Calculated properties

Compound & Symmetry & Case & Functional & Remark & Electron affinity [eV] & experimental value \\
\hline
SrTiO3 & P21/m & (100) surface, 10.8 Å film & r2SCAN & - & 1.90 & SrTiO3 (Pm-3m): electron affinity 3.9 eV \\
HfSn2Se6 & P-31m, trigonal & 2D sheet, 2 layers & mTASK & - & 5.23 & - \\
Mg2Zn3S2Te3 & R3m, rhombohedral & (11-20)-oriented surface, 6.3 Å film & HSE06 & - & 3.11 & - \\
AuAlS2 & P42/m & (101) surface, 16.7 Å film & WC & - & 3.34 & - \\
Ge5S2Se2Te & Cm, monoclinic & (010)-oriented surface, 3.9 Å film & r2SCAN & - & 3.93 & - \\
ScInSe2 & R3m, rhombohedral & (11-20)-oriented surface, 7.6 Å film & r2SCAN & - & 3.90 & - \\
HgGa4As4S & R3m, rhombohedral & (11-20)-oriented surface, 8.0 Å film & HLE17 & - & 4.87 & - \\
InGaS2 & P63mc, hexagonal & 2D sheet, 2 layers & r2SCAN+D3(BJ) & doubtful & 4.76 & - \\